Q: What does r²SCAN give for ScRh₅Al₄ (P4/mmm, no. 123)?
A: The elastic constant C11 is 321 GPa, the elastic constant C12 is 117 GPa, the elastic constant C13 is 159 GPa, the elastic constant C33 is 271 GPa, the elastic constant C44 is 103 GPa and the elastic constant C66 is 106 GPa.

Task: estimate the r²SCAN result for Cu3Si (C2/m).
Answer: elastic constant C11 282 GPa, elastic constant C12 101 GPa, elastic constant C13 119 GPa, elastic constant C22 235 GPa, elastic constant C23 135 GPa and elastic constant C33 223 GPa

Task: estimate the r²SCAN result for Ba₂CuGa₇ (P4mm, no. 99).
Answer: elastic constant C11 94.8 GPa, elastic constant C12 29.4 GPa, elastic constant C13 41.5 GPa, elastic constant C33 90.8 GPa, elastic constant C44 38.2 GPa and elastic constant C66 35.3 GPa

Q: What does r²SCAN give for LaCo₂SbN (Cmcm, no. 63)?
A: The elastic constant C44 is 60.0 GPa, the elastic constant C55 is 78.9 GPa and the elastic constant C66 is 62.4 GPa.

Task: estimate the r²SCAN+rVV10 result for Ba₃LaBiS₆ (R3̄c, no. 167).
Answer: elastic constant C11 78.9 GPa, elastic constant C12 31.9 GPa, elastic constant C13 30.1 GPa, elastic constant C33 99.9 GPa, elastic constant C44 29.8 GPa and elastic constant C14 4.8 GPa

Q: What does r²SCAN give for Zr₆AlSn (P6̄m2, no. 187)?
A: The elastic constant C11 is 137 GPa, the elastic constant C12 is 108 GPa, the elastic constant C13 is 62.1 GPa, the elastic constant C33 is 200 GPa and the elastic constant C44 is 47.3 GPa.

Task: estimate the r²SCAN+rVV10 result for AgSb₂F₁₂ (P1̄, no. 2).
Answer: elastic constant C45 -1.6 GPa, elastic constant C46 -2.2 GPa and elastic constant C56 -2.0 GPa

Q: What does r²SCAN give for Ru3AuAl4 (Pmmm)?
A: The elastic constant C11 is 352 GPa, the elastic constant C12 is 130 GPa, the elastic constant C13 is 121 GPa, the elastic constant C22 is 365 GPa, the elastic constant C23 is 134 GPa and the elastic constant C33 is 344 GPa.

Task: estimate the r²SCAN+rVV10 result for C₁₅H₁₀F₂O (P1̄, no. 2).
Answer: elastic constant C24 0.7 GPa, elastic constant C25 -2.0 GPa, elastic constant C26 -1.1 GPa, elastic constant C34 -3.6 GPa, elastic constant C35 6.1 GPa and elastic constant C36 -0.2 GPa

Q: What does r²SCAN give for Ca₃Ni₄Ge₂ (C2/m, no. 12)?
A: The elastic constant C44 is 55.4 GPa, the elastic constant C55 is 18.2 GPa, the elastic constant C66 is 26.4 GPa, the elastic constant C15 is -8.2 GPa, the elastic constant C25 is 8.5 GPa and the elastic constant C35 is 8.6 GPa.

Task: estimate the r²SCAN result for CuV2Se4 (Pm).
Answer: elastic constant C44 21.6 GPa, elastic constant C55 20.1 GPa, elastic constant C66 38.4 GPa, elastic constant C15 1.9 GPa, elastic constant C25 -3.4 GPa and elastic constant C35 0.0 GPa

Task: estimate the r²SCAN result for ZrTiGe (P6̄2m, no. 189).
Answer: elastic constant C11 254 GPa, elastic constant C12 71.9 GPa, elastic constant C13 102 GPa, elastic constant C33 189 GPa and elastic constant C44 103 GPa

Task: estimate the r²SCAN+rVV10 result for CsRb₂TlBr₄ (P2/m, no. 10).
Answer: elastic constant C11 25.7 GPa, elastic constant C12 9.3 GPa, elastic constant C13 14.8 GPa, elastic constant C22 25.4 GPa, elastic constant C23 14.8 GPa and elastic constant C33 20.7 GPa

Task: estimate the r²SCAN result for La₂Pd₆Zn (P3̄m1, no. 164).
Answer: elastic constant C11 183 GPa, elastic constant C12 83.5 GPa, elastic constant C13 89.3 GPa, elastic constant C33 145 GPa, elastic constant C44 24.9 GPa and elastic constant C14 11.2 GPa

Q: What does r²SCAN give for SrZnTeO₅ (C2/c, no. 15) (remark: elastically unstable)?
A: The elastic constant C46 is 37.7 GPa.

Q: What does r²SCAN+U give for BaV₁₃O₁₈ (P1̄, no. 2)?
A: The elastic constant C45 is -9.2 GPa, the elastic constant C46 is 18.5 GPa and the elastic constant C56 is 12.4 GPa.

Task: estimate the r²SCAN+rVV10 result for Bi₄MnTe₇ (C2/m, no. 12).
Answer: elastic constant C46 0.9 GPa

Q: What does r²SCAN give for Ti4Nb2Mo (P-1)?
A: The elastic constant C45 is 2.5 GPa, the elastic constant C46 is -6.4 GPa and the elastic constant C56 is -9.9 GPa.

Task: estimate the r²SCAN+rVV10 result for KCeCl₅ (C2/c, no. 15).
Answer: elastic constant C44 7.0 GPa, elastic constant C55 12.0 GPa, elastic constant C66 3.7 GPa, elastic constant C15 0.4 GPa, elastic constant C25 -4.6 GPa and elastic constant C35 -9.8 GPa

Q: What does r²SCAN give for Hf3MnAl3Ge2 (P-62m)?
A: The elastic constant C11 is 215 GPa, the elastic constant C12 is 76.8 GPa, the elastic constant C13 is 87.4 GPa, the elastic constant C33 is 248 GPa and the elastic constant C44 is 117 GPa.

Q: What does r²SCAN+U give for Ni₃PtO₆ (R3, no. 146)?
A: The elastic constant C15 is 6.7 GPa.

Task: estimate the r²SCAN result for EuNi₅P₃ (Cmcm, no. 63).
Answer: elastic constant C11 267 GPa, elastic constant C12 88.2 GPa, elastic constant C13 122 GPa, elastic constant C22 311 GPa, elastic constant C23 106 GPa and elastic constant C33 263 GPa

Q: What does r²SCAN give for ordered W₀.₂Mo₀.₈ (C2/m, no. 12)?
A: The elastic constant C11 is 442 GPa, the elastic constant C12 is 194 GPa, the elastic constant C13 is 212 GPa, the elastic constant C22 is 452 GPa, the elastic constant C23 is 199 GPa and the elastic constant C33 is 439 GPa.

Q: What does r²SCAN+rVV10 give for Sr₄OI₆ (P6₃mc, no. 186)?
A: The elastic constant C11 is 48.3 GPa, the elastic constant C12 is 21.5 GPa, the elastic constant C13 is 18.6 GPa, the elastic constant C33 is 46.8 GPa and the elastic constant C44 is 12.4 GPa.

Task: estimate the r²SCAN result for SrAl₂S₄ (I422, no. 97).
Answer: elastic constant C11 59.8 GPa, elastic constant C12 23.8 GPa, elastic constant C13 19.7 GPa, elastic constant C33 130 GPa, elastic constant C44 26.0 GPa and elastic constant C66 19.5 GPa

Q: What does r²SCAN give for Sr₃Pt₈In (R3m, no. 160)?
A: The elastic constant C11 is 209 GPa, the elastic constant C12 is 104 GPa, the elastic constant C13 is 96.5 GPa, the elastic constant C33 is 233 GPa, the elastic constant C44 is 47.6 GPa and the elastic constant C14 is -5.8 GPa.

Task: estimate the r²SCAN+rVV10 result for Ba3Bi2Te2S4 (R-3m).
Answer: elastic constant C11 74.3 GPa, elastic constant C12 22.5 GPa, elastic constant C13 24.8 GPa, elastic constant C33 44.9 GPa, elastic constant C44 24.2 GPa and elastic constant C14 -11.5 GPa

Q: What does r²SCAN give for BaHfN₂ (I4̄2d, no. 122)?
A: The elastic constant C11 is 183 GPa, the elastic constant C12 is 63.8 GPa, the elastic constant C13 is 75.0 GPa, the elastic constant C33 is 83.5 GPa, the elastic constant C44 is 40.0 GPa and the elastic constant C66 is 21.9 GPa.

Q: What does r²SCAN+rVV10 give for Ba₂CuAgSb₂ (P6̄m2, no. 187)?
A: The elastic constant C11 is 106 GPa, the elastic constant C12 is 34.8 GPa, the elastic constant C13 is 25.7 GPa, the elastic constant C33 is 64.9 GPa and the elastic constant C44 is 30.1 GPa.

Q: What does r²SCAN+rVV10 give for Sc₄SnTe₃ (I4/mmm, no. 139)?
A: The elastic constant C11 is 171 GPa, the elastic constant C12 is 20.7 GPa, the elastic constant C13 is 21.4 GPa, the elastic constant C33 is 148 GPa, the elastic constant C44 is 26.5 GPa and the elastic constant C66 is 26.7 GPa.

Q: What does r²SCAN give for Li4P2O7 (P-1)?
A: The elastic constant C24 is -5.8 GPa, the elastic constant C25 is -0.9 GPa, the elastic constant C26 is -3.7 GPa, the elastic constant C34 is -12.6 GPa, the elastic constant C35 is -2.5 GPa and the elastic constant C36 is 4.8 GPa.

Task: estimate the r²SCAN+rVV10 result for C₆H₄CdN₄S₂ (P2₁/m, no. 11).
Answer: elastic constant C11 30.7 GPa, elastic constant C12 4.0 GPa, elastic constant C13 7.3 GPa, elastic constant C22 38.7 GPa, elastic constant C23 5.5 GPa and elastic constant C33 15.8 GPa